Calculated properties

We ran EAM (force field) on W2AgPt in Pmm2 and found that its softest optical mode frequency at q = 0 (negative if unstable) is 28.66 1/cm.
When SnSi5Ge6 in #156 is calculated with PET-MAD-S 1.6 (machine-learned potential), the softest optical mode frequency at q = 0 (negative if unstable) is 38.64 1/cm.
We ran PET-OMAD-S (machine-learned potential) on Cu4S3Se in P3m1 and found that its softest optical mode frequency at q = 0 (negative if unstable) is 42.57 1/cm.
We ran PBE on MgCd2SSe2 in #44 ((001) in-plane biaxial strain of -3.6%, no out-of-plane cell relaxation) and found that its softest optical mode frequency at q = 0 (negative if unstable) is 34.80 1/cm.